First-principles data

Crystal & System & Method & Remark & Adsorption energy for molecular (undissociated) adsorption, negative if favourable [eV] \\
\hline
a-HfO2 slab with 6.7 surface OH per nm² & HfCl4 adsorbed on a full inhibitor layer of hexafluoroacetylacetone (enol) (bound by Hhfac + OH* → C5HO2F6* + H2O; 2.5 per nm²), less one molecule per cell,, 1.19 nm² supercell & optB88-vdW//r²SCAN+rVV10 & not checked against measurements; includes a rearrangement of the surface; one patch of a glass that a learned potential made; the reference layer relaxed to a lower form & -1.42 \\
clean TiN (100) facet & MoO2Cl2 adsorbed on a full inhibitor layer of 1,2-ethanedithiol (bound by ethanedithiol → C2H5S2* + ½ H2; 3.4 per nm²), less one molecule per cell,, 1.78 nm² supercell & optB88-vdW//r²SCAN+rVV10 & not checked against measurements; the reference layer relaxed to a lower form & -2.85 \\